First-principles data

CCSD(T)//ωB97X-D3(BJ) predicts that the gas-phase silylation MoF5 + SiH4 → Mo(SiH3)F4 + HF (remark: not checked against measurements; its basis overbinds saddles with such heavy atoms, so the barrier is probably too low) has a doublet TS enthalpy relative to isolated reactants (T = 298 K) of 134.3 kJ/mol.